A (100) slab of CrRh3 (around 8 angstroms thick, outermost chromium swapped out for gallium) was studied in GGA-PBEsol, where its mean distance to the nearest neighbour equals 2.556 Å, its height between the outermost atoms equals 5.766 Å and its distance from a replaced site to the nearest atom of the rest of the film equals 2.614 Å.

Within HSE, a (010)-oriented wurtzite-stannite Li2CdGeS4 surface (13.6-Å-thick slab) is found to have a mean distance to the nearest neighbour of 2.297 Å, a distance between the film's outermost nuclei of 11.59 Å and a shortest distance between two atoms of 2.212 Å.

a (110)-oriented Co2Ni3As2 surface (space group Ibam) (10.0-Å-thick slab) was studied in r²SCAN, where its mean distance to the nearest neighbour equals 2.327 Å, its distance between the film's outermost nuclei equals 8.932 Å and its shortest distance between two atoms equals 2.244 Å.

Within r²SCAN, a (10-10)-oriented La3AuAl3Si2 surface (space group P-62m) (18.7-Å-thick slab) is found to have a mean distance to the nearest neighbour of 2.819 Å, a distance between the film's outermost nuclei of 17.97 Å and a shortest distance between two atoms of 2.541 Å.

Within HSE, the (001) surface of CaTiF6 (space group Fm-3m) (12.3 Å film) is found to have a mean distance to the nearest neighbour of 1.907 Å, a distance between the film's outermost nuclei of 12.00 Å and a shortest distance between two atoms of 1.777 Å.

a (110)-oriented Sn2HgS3 surface (space group I4/mmm) (11.5-Å-thick slab) was studied in r²SCAN, where its mean distance to the nearest neighbour equals 2.523 Å, its distance between the film's outermost nuclei equals 9.238 Å and its shortest distance between two atoms equals 2.461 Å.

Within GGA-PBEsol, a (110) slab of Pt4Pd5Zn4 (ca. 14 Å thick, in the ordered crystal's own setting, outermost Pt sites occupied by Ir) is found to have a mean distance to the nearest neighbour of 2.577 Å, a height between the outermost atoms of 12.54 Å and a distance from a replaced site to the nearest atom of the rest of the film of 2.452 Å.

Within r²SCAN, a (010)-oriented Ag3BrI2 surface (space group Imm2) (6.7-Å-thick slab) is found to have a mean distance to the nearest neighbour of 2.717 Å, a distance between the film's outermost nuclei of 4.953 Å and a shortest distance between two atoms of 2.676 Å.